[HSE06] Sc4Pt2CuZn (R-3m), (11-20) surface, 4.6 Å film: work function = 3.55 eV
[r2SCAN+SOC] NaPoSe₂(001) (#141), 11.9 Å thick layer: work function = 4.58 eV
[LDA] Ca2Y2Au3 (R-3m), (0001) surface, 16.3 Å film: work function = 2.18 eV
[LDA] Mn₃Pd₇(100) (#12), 20.3 Å thick layer (remark: not the ground state): work function = 4.53 eV
[PBEsol] Y₃GeTe₂(100) (#71), 6.3 Å thick layer: work function = 3.36 eV
[r²SCAN] Ti₃Te(111) (#221), 9.4 Å thick layer: work function = 3.84 eV
[HSE06] Ti4N3 (I4/mmm), (100) surface, 10.4 Å film: work function = 2.88 eV
[r2SCAN+rVV10] SrMgPd₂(112̄0) (#166), 9.0 Å thick layer: work function = 3.52 eV
[r²SCAN] CrAl₃, film, in (0001) orientation,, ~9 Å thick, outermost Al replaced by In (remark: doubtful): work function = 3.96 eV
[PBEsol] La₂CuAl₆Si₄(101̄1) (#166), 7.2 Å thick layer: work function = 3.56 eV
[HISS+SOC] Ni2GaGe2 (Pmmn), (100) surface, 6.0 Å film: work function = 4.93 eV
[WC] AuAg4, (10-11) film, about 10 Å thick ({733} on the underlying cubic axes): work function = 4.36 eV
[r2SCAN+rVV10] Hf₃TaNi₂(110) (#42), 8.8 Å thick layer: work function = 4.02 eV
[PBEsol] LiBa₂RuO₆(110) (#225), 5.6 Å thick layer: work function = 4.66 eV
[SOGGA] Ca₄PdIn(001) (#15), 11.2 Å thick layer: work function = 2.87 eV
[r²SCAN] ZrCoGe (P4/nmm), (001) surface, 12.8 Å film: work function = 2.97 eV